TaTi2Si3(100) surface (P2/m), 11.2 Å thick film
functional: GGA-PBEsol
work function φ: 3.6 eV

Mg8In3(100) surface (C2/m), 14.4 Å thick film
functional: DFT-LDA
work function φ: 3.8 eV

Y3GaSe2(010) surface (Immm), 14.4 Å thick film
functional: GGA-PBEsol
work function φ: 3.5 eV

Zr2TiN (P63/mmc), (11-20) surface, 6.3 Å film
functional: DFT-LDA
work function φ: 3.2 eV

TiPtGa(11-20) surface (P63/mmc), 8.7 Å thick film
functional: r²SCAN+rVV10
work function φ: 4.9 eV

IrPt3Sb8(0001) surface (R-3), 11.2 Å thick film
functional: r²SCAN+rVV10+SOC
work function φ: 4.6 eV

NbPtGe (Pnma), (010) surface, 3.9 Å film
functional: GGA-PBEsol
work function φ: 4.5 eV

TiNbMo4Ru2(10-10) surface (R-3m), 5.1 Å thick film
functional: GGA-PBEsol
work function φ: 4.1 eV